We ran PBEsol on HSE06 geometries on the (Hf(In)–Li(Zn)) defect complex in GaInO₄Zn (P2/m) (Ga and Zn ordered in rows, charge +1, spin 1/2, on the In site with 6 O at a mean 2.19 Å, about C1 symmetry, nucleus: Ga with 5 O at 1.86 to 2.11 Å, 1.97 Å from the atom with the most spin, the higher in isotropic coupling's size of 2 such) (remark: the isotropic part lacks core polarization) and found that its isotropic ⁶⁹Ga hyperfine coupling a is -49.5 MHz and its axial ⁶⁹Ga hyperfine coupling b (A∥ = a + 2b) is -0.71 MHz.